Computed values

Ru₆Zr₂C [Fm3̄m, cubic] | DFT (r2SCAN) | CIELAB lightness L*: 75 | CIELAB a*: 3 | b* coordinate in CIELAB colour space: -3 | CIELAB chroma C*: 4
Ga₂RhSr [R3̄m, rhombohedral] | DFT (r2SCAN) | Sr-site Vzz: -2.92 ×10²¹ V/m² | electric field gradient asymmetry η at the strontium nucleus: 0.00 | Sr NQCC (absolute value): 21.5 MHz | max. NQR freq. (Sr): 3.59 MHz | Rh-site Vzz: 5.54 ×10²¹ V/m² | electric field gradient asymmetry η at the rhodium nucleus: 0.00
YCo2Sb2 [I4/mmm] | DFT (r2SCAN) | DOS at EF: 0.37 per eV per atom
FrPt(SO4)2 [P-1] | r2SCAN shifted to the HSE06 gap | long-wavelength limit of the optical refractive index n∞: 1.93 | ion-clamped dielectric constant: 3.71 | optical constant n at 589 nm: 2.23 | long-wavelength birefringence: 0.419 | birefringence at 589 nm: 0.800 | lowest photon energy with direct absorption coefficient α_dir ≥ 1 μm⁻¹: 1.83 eV
Ga₂CuTi₃ [Cmmm, orthorhombic] | DFT (r2SCAN) | PDOS(EF) of titanium 3d orbitals per eV per atom of Ti: 0.65 | PDOS(EF) of copper 3d orbitals per eV per atom of Cu: 0.11 | PDOS(EF) of gallium 4s orbitals per eV per atom of Ga: 0.006 | PDOS(EF) of gallium 4p orbitals per eV per atom of Ga: 0.20
PdVTa₆ [I4/mmm, tetragonal] | DFT (r2SCAN) | occupation n_5d per Ta atom: 4.0 | centre of gravity of the occupied Ta 5d states with respect to the Fermi energy: -2.05 eV | occupation n_3d per V atom: 4.0 | centre of gravity of the occupied V 3d states with respect to the Fermi energy: -1.21 eV | occupation n_4d per Pd atom: 9.0 | centre of gravity of the occupied Pd 4d states with respect to the Fermi energy: -4.34 eV
C17H11NO [Pc] | r2SCAN+rVV10 shifted to the HSE06 gap | principal refractive index at 589 nm (16° from a): 1.70 | refractive index nb at 589 nm: 2.03 | refractive index at 589 nm at 17° to the c axis: 3.32
La2ScTiS6 [P21/c] | r2SCAN shifted to the HSE06 gap | long-wavelength limit of the optical refractive index n∞: 2.64 | ion-clamped dielectric constant: 6.99 | optical constant n at 589 nm: 2.82 | long-wavelength birefringence: 0.087 | birefringence at 589 nm: 0.198 | lowest photon energy with direct absorption coefficient α_dir ≥ 1 μm⁻¹: 1.95 eV
AuCs₅P₂ [P6₃/mmc, hexagonal] | r2SCAN+rVV10 | formation energy per atom: -0.5 eV per atom
Ga₄Cu₅Ba₂ [Fmmm, orthorhombic] | DFT (r2SCAN) | ⟨V_Bader⟩(Ba): 26.8 Å^3 | ⟨V_Bader⟩(Cu): 17.7 Å^3 | ⟨V_Bader⟩(Ga): 19.4 Å^3
Tm5Ni2In4 [Pbam] | DFT (r2SCAN) | Ni-site Vzz: 5.00 ×10²¹ V/m² | electric field gradient asymmetry η at the nickel nucleus: 0.35 | Ni NQCC (absolute value): 19.6 MHz | max. NQR freq. (Ni): 10.0 MHz
BaCuSi4O10 [P4/ncc] | hybrid DFT (HSE06) | calculated band-gap energy: 4.7 eV